DFT results

formula & symmetry & theory & remark & energy of mixing from Na3Sb and K3Sb in the P63/mmc structure [meV/atom] \\
\hline
K$_{2}$NaSb & P6$_{3}$mc, hexagonal & rev-vdW-DF2 & doubtful: it includes the strain energy of another functional's geometry & 34.66 \\